Calculated properties

| crystal | space group | case | method | formation energy [eV atom⁻¹] |
|---|---|---|---|---|
| orthorhombic BaZnS₂ | Pnma, #62 | - | DFT (PBE) | -1.45 |
| hexagonal KHgSb | P6₃/mmc, #194 | - | DFT (r2SCAN) | -0.47 |
| rhombohedral Ti₂Fe₃Sb₂ | R3m, #160 | no spin | r²SCAN+rVV10 | -0.25 |
| tetragonal Ag₃PSe₄ | I-4, #82 | - | vdW-DF-cx | 0.01 |
| tetragonal Zr₂Ti₃MoCu₂ | P4mm, #99 | - | r²SCAN+rVV10 | -0.09 |
| monoclinic PdUO₄ | P2₁/c, #14 | no spin | DFT (r2SCAN) | -2.31 |
| TbNiSb2 | P4/nmm | - | DFT (r2SCAN) | -0.77 |
| orthorhombic CsGaSiS₄ | I222, #23 | - | DFT (PBE) | -0.97 |
| rhombohedral NaAuH₂ | R-3m, #166 | - | DFT (r2SCAN) | -0.23 |
| tetragonal BaCrFeAs₂ | I-4m2, #119 | - | DFT (PBE) | -0.55 |
| Cs2NaPdCl6 | I4/mmm | - | r²SCAN+rVV10 | -1.69 |
| trigonal Hf₄Sn₃Te₃S₈ | P3, #143 | - | r²SCAN+rVV10 | -1.24 |